rev-vdW-DF2 gives the loss of one F atom from adsorbed MoF₂ to the Mo(110) surface, leaving MoF* and F*, at a carbon precoverage of 10.7 atoms per nm² (slab area 1.12 × 10⁻¹⁴ cm² per cell) (remark: this method missed its lab check on clean surfaces' barriers; the layer has a lower arrangement that the search missed; the surface itself rearranges; the layer rearranges into a higher form than its reference, and a lower one may exist; may include a further rebuilding of the surface; the saddle is mainly another motion than the bond's breaking) a change in apparent activation energy relative to the clean surface, both measured from the gas phase of -2.64 eV.